First-principles data

Compound & Space group & Case & Theory & Remark & Energy of substitution [eV] \\
\hline
Ba2YCu3O8 & P4/mmm & La substituting for Ba, 1 in 4 & r2SCAN meta-GGA & doubtful: it includes the strain energy of another functional's geometry & -3.6 \\